Within DFT-PBEsol, Ga₄Al₃P₃Sb₄ in #160 (+2.25% shear strain between [0001] and [1-100]) is found to have an energy relative to the unstrained cell of 1.238 meV/atom and a shear stress of 0.711 GPa.
Within DFT-r2SCAN, Ge5Si3 in Cm (-1% biaxial strain in the (010) plane) is found to have an energy relative to the unstrained cell of 2.638 meV/atom and a mean in-plane stress, positive in tension of -1.975 GPa.